formula	space group	case	method	result	experimental value
BiPt16Sb	C2/m	-	HSE06	theoretical band gap Eg 0.00 eV	-
BaRuZnP	-	(100) film, about 8 Å thick (on the ordered crystal's own axes)	PBEsol	density of states N(E) averaged over approximately EF ± 0.2 eV 0.547 states/eV per atom	-
HgSe (mercuric selenide)	Pnma	-	r2SCAN+D3(BJ)	me* 0.28 m_e	HgSe (F-43m): electron mass 0.03 m_e (density-of-states)
CdMgS2	R3m	(11-20) facet, d_slab = 8.1 Å	HISS	EA 3.40 eV	-